{"compound": "Ba2SrInO", "space_group": "P4/mmm, no. 123", "method": "r2SCAN", "mean density of states in a window of roughly ±0.4 eV centred on EF [states/eV per atom]": 0.618}
{"compound": "Zn3Ga2Si3N8", "space_group": "Cmm2, no. 35", "system": "neutral Zn on the Ga site (Zn_Ga) (next to 2 N), 32 atoms/cell", "method": "PBEsol", "remark": "doubtful", "total spin magnetic moment of the cell [μ_B]": 0.333, "maximum site-projected spin moment [μ_B]": 0.121}
{"compound": "YMnSiN", "system": "slab model of the (100) surface, thickness: approx. 7 Å, indexing: ordered cell, substitution: Fe for outermost Mn", "method": "HISS", "maximum site-projected spin moment [μ_B]": 3.022}
{"compound": "CsRbInBr5", "space_group": "Pmmm, no. 47", "method": "LDA", "remark": "doubtful: it includes the strain energy of another functional's geometry", "ΔH_mix relative to Cs2InBr5 (P4/mmm) and Rb2InBr5 (P4/mmm) [meV per atom]": 0.186}
{"compound": "AgCu2SbSe4", "space_group": "I-42m, no. 121", "system": "neutral Sb on the Se site (Sb_Se), 32 atoms/cell", "method": "r2SCAN", "avg. 1NN radial relaxation around the defect (+ outward, − inward) [Å]": 0.145, "maximum change in position of a host atom [Å]": 0.955}
{"compound": "MgLa3Pt2AuIn2", "space_group": "Amm2, no. 38", "method": "rMS-RPBEl", "mean density of states in a window of roughly ±0.4 eV centred on EF [states/eV per atom]": 0.629}
{"compound": "BeAl2Te4", "space_group": "I-4, no. 82", "system": "neutral Be monovacancy (V_Be), 35 atoms/cell", "method": "r2SCAN", "avg. 1NN radial relaxation around the defect (+ outward, − inward) [Å]": 0.002, "maximum change in position of a host atom [Å]": 0.082}
{"compound": "In4AlP4Sb (100) surface", "space_group": "I-4m2, no. 119", "system": "4.2 Å thick film", "method": "PBEsol", "calculated direct gap Eg,dir [eV]": 0.899}
{"compound": "Rh2Ni3", "system": "slab model of the (0001) surface, thickness ≈ 10 Å, indexed as {111} in the underlying cubic cell", "method": "PBEsol", "work function Φ [eV]": 5.07}
{"compound": "SrZn3 (100) surface", "space_group": "C2/m, no. 12", "system": "15.2 Å thick film", "method": "PBEsol", "mean density of states in a window of roughly ±0.4 eV centred on EF [states/eV per atom]": 0.529}
{"compound": "Na2BaSiSe4", "space_group": "I-42m", "method": "HSE06", "calculated band-gap energy [eV]": 3.19}
{"compound": "Ca2AuO2Br (11-20) surface", "space_group": "R-3m, no. 166", "system": "9.4 Å thick film", "method": "HSE06", "calculated band-gap energy [eV]": 3.46}
{"compound": "VTeSe4", "space_group": "C2/m", "system": "Bi substituting for Te, 1 in 6", "method": "r2SCAN+D3(BJ)", "lattice parameter along the a axis [Å]": 12.20, "unit cell dimension b [Å]": 3.656, "unit-cell edge length c [Å]": 6.681, "⟨dNN⟩ (dopant site, 6-fold coordination) [Å]": 2.824, "relative change in mean atomic volume [%]": 0.098}
{"compound": "Ti5CN4 (001) surface", "space_group": "I4/mmm, no. 139", "system": "10.6 Å thick film", "method": "r2SCAN+rVV10", "E_surf [J m-2]": 1.88}
{"compound": "Rh2Au3Zn4 (10-10) surface", "space_group": "P-3m1, no. 164", "system": "7.4 Å thick film", "method": "HSE06", "remark": "doubtful: it includes the strain energy of another functional's geometry", "E_surf [J m-2]": 1.50}
{"compound": "CoNiGe", "system": "slab model of the (10-10) surface, thickness: approx. 11 Å, indexing: ordered cell, substitution: Ru for outermost Co", "method": "BEEF-vdW", "mean density of states in a window of roughly ±0.2 eV centred on EF [states/eV per atom]": 1.004, "spin polarization near the Fermi level [%]": -23.39, "maximum site-projected spin moment [μ_B]": 0.872}
{"compound": "Mn3FeZn2Al2", "space_group": "Fmmm, no. 69", "method": "PET-OMat-S (machine-learned potential)", "bulk elastic modulus [GPa]": 116}
{"compound": "Co4NiCu2", "space_group": "R3m, no. 160", "method": "EAM (force field)", "elastic stiffness constant C44 [GPa]": 54.87, "polycrystalline Poisson's ratio ν (Hill average)": 0.318, "longitudinal sound velocity vl (polycrystalline) [km/s]": 5.235, "speed of sound (shear waves, polycrystal) [km/s]": 2.705, "ΘD (elastic) [K]": 401.9}
{"compound": "LaNiO3", "space_group": "R-3c", "system": "Te substituting for Ni, 25% Te", "method": "PBEsol", "remark": "doubtful", "mean density of states in a window of roughly ±0.4 eV centred on EF [states/eV per atom]": 0.189, "spin polarization near the Fermi level [%]": -31.77, "total spin magnetic moment of the cell [μ_B]": 2, "maximum site-projected spin moment [μ_B]": 1.314}
{"compound": "La5ZnPb3", "space_group": "P63/mcm", "system": "neutral La-on-Zn antisite, 36-atom cell, from the pure elements", "method": "PET-OMat-S (machine-learned potential)", "defect formation energy [eV]": 0.70}
{"compound": "Pd5Sn", "space_group": "Cmmm", "system": "neutral Sn-on-Pd antisite (site 1 of 3), 36-atom cell, Pd-rich", "method": "r2SCAN", "defect formation energy [eV]": 1.85}
{"compound": "Heusler FeCo2Ge", "system": "Re substitutional on Fe (Re_Fe), 1 in every 8 substituted", "method": "rMS-RPBEl", "remark": "doubtful: it includes the strain energy of another functional's geometry", "substitutional energy [eV]": 1.78}
{"compound": "Y5Se5S2", "space_group": "C2/m", "method": "PBEsol", "mean density of states in a window of roughly ±0.4 eV centred on EF [states/eV per atom]": 0.201}
{"compound": "MnO2 (001) surface", "space_group": "Fd-3m, no. 227", "system": "4.0 Å thick film", "method": "r2SCAN+rVV10", "remark": "not the ground state", "E_surf [J m-2]": 1.37}
{"compound": "RuIrPd (11-20) surface", "space_group": "P3m1, no. 156", "system": "8.1 Å thick film", "method": "SCAN+rVV10", "remark": "doubtful: it includes the strain energy of another functional's geometry", "E_surf [J m-2]": 3.07}
{"compound": "Mg2AgInS4", "space_group": "I-42m, no. 121", "system": "Sb substitutional on Mg (Sb_Mg), 1 in every 10 substituted", "method": "HSE06", "remark": "doubtful: it includes the strain energy of another functional's geometry", "substitutional energy [eV]": 5.36}
{"compound": "BaAu2GaGe", "space_group": "I-4m2, no. 119", "system": "In substitutional on Ga (In_Ga), 11.1% In substitution", "method": "r2SCAN", "lattice parameter along the a axis [Å]": 4.639, "unit-cell edge length c [Å]": 10.86, "⟨dNN⟩ (dopant site, 4-fold coordination) [Å]": 2.759, "relative change in mean atomic volume [%]": 0.846}
{"compound": "KNaCdSnS4", "space_group": "C2, no. 5", "method": "TPSSh", "calculated band-gap energy [eV]": 2.87}
{"compound": "ScHfNi (001) surface", "space_group": "Pnma, no. 62", "system": "3.8 Å thick film", "method": "r2SCAN+rVV10", "work function Φ [eV]": 2.91}
{"compound": "Zr6AlN (11-20) surface", "space_group": "R-3, no. 148", "system": "8.4 Å thick film", "method": "PBEsol", "E_surf [J m-2]": 1.90}
{"compound": "ScInW2O8", "space_group": "P-3m1", "system": "Mo substituting for W, 8.33% Mo", "method": "CAM-B3LYP+SOC", "calculated widest band gap in the vicinity of the Fermi level [eV]": 7.874, "calculated energy gap between occupied and unoccupied states [eV]": 7.874}
{"compound": "Fe4TiSi3", "space_group": "P4/mmm, no. 123", "system": "Sn substitutional on Si (Sn_Si) (site 1 of 3), 1 in every 12 substituted", "method": "PBEsol", "calculated energy gap between occupied and unoccupied states [eV]": 0.000}